Computed values

## BeWCl5 (space group C2/m)
r²SCAN+U+rVV10 results
volume: 26.9 A^3/atom

## AgIn5Se8 (space group P-42m)
DFT-r2SCAN results
rigidity modulus: 14 GPa
Young's modulus: 37 GPa